First-principles data

Compound  Method  Zero-phonon line energy [eV]  Total Huang–Rhys factor S  Stark dipole Δμ_z [D]
charge-neutral OV centre in cubic (3C) SiC subjected to (0, 0, −1)% strain  VASP (PBE, k-mesh)  1.060  1.24  -1.10